1. tetragonal CoNp2Sb3 [P4mm, no. 99]: r²SCAN (remark: the magnetic order is undecided) largest atomic moment 3.75 μB, magnetisation 0.00 T, size of the spin polarisation at Fermi level 0.0 %, lead of parallel spins over the best other order -148 meV per magnetic atom
2. ordered spinel Mn3NiO8: r2SCAN+U (remark: the magnetic order is undecided) largest atomic moment 2.68 μB, magnetisation 0.82 T
3. GdSeI [Pmmn]: r2SCAN+rVV10 largest atomic moment 6.99 μB, magnetisation 0.00 T, lead of parallel spins over the best other order -4 meV per magnetic atom
4. tetragonal ZrLaGe [I4/mmm, no. 139]: r²SCAN largest atomic moment 0.55 μB, magnetisation 0.24 T, size of the spin polarisation at Fermi level 17 %, lead of parallel spins over the best other order 17 meV per magnetic atom
5. MnICl [Pmmn]: r2SCAN+rVV10 largest atomic moment 4.37 μB, magnetisation 0.00 T, lead of parallel spins over the best other order -34 meV per magnetic atom
6. tetragonal V2HfC [P4/nmm, no. 129]: r2SCAN+rVV10 largest atomic moment 0.98 μB, magnetisation 0.00 T, size of the spin polarisation at Fermi level 0.0 %, lead of parallel spins over the best other order -25 meV per magnetic atom
7. LaEuPd6 [P4/mmm]: r²SCAN (remark: the magnetic order is undecided) largest atomic moment 6.51 μB, magnetisation 0.00 T, size of the spin polarisation at Fermi level 0.0 %, lead of parallel spins over the best other order -3 meV per magnetic atom
8. trigonal Eu2O2I [P-3m1, no. 164]: r²SCAN (remark: the magnetic order is undecided) largest atomic moment 6.31 μB, magnetisation 1.38 T, size of the spin polarisation at Fermi level 100 %, lead of parallel spins over the best other order 2 meV per magnetic atom
9. tetragonal Eu3O4Br [P4/mmm, no. 123]: r²SCAN (remark: the magnetic order is undecided) largest atomic moment 6.02 μB, magnetisation 1.46 T
10. rhombohedral ordered NpSb0.5As0.5 [R-3m, no. 166]: r²SCAN largest atomic moment 3.72 μB, magnetisation 0.79 T, size of the spin polarisation at Fermi level 28 %, lead of parallel spins over the best other order 32 meV per magnetic atom
11. tetragonal RhLaSi [P4/nmm, no. 129]: r2SCAN+rVV10 largest atomic moment 0.06 μB, magnetisation 0.03 T, size of the spin polarisation at Fermi level 70 %, lead of parallel spins over the best other order 5 meV per magnetic atom
12. rhombohedral FeMnSr2O6 [R-3m, no. 166]: r2SCAN+U largest atomic moment 3.59 μB, magnetisation 0.00 T, size of the spin polarisation at Fermi level 0.0 %, lead of parallel spins over the best other order -20 meV per magnetic atom